{"compound": "ML GaSe/ML Al2Se3 vdW heterostructure (Al2Se3 in the polar α-In2Se3 phase)", "system": "1×1 on 1×1, polar layer lattice-matched by strain and polarized toward GaSe, contact on its tetrahedral side", "method": "optB86b-vdW", "remark": "not checked against measurements", "change in electrostatic potential from the vacuum below to the vacuum above [V]": 1.666}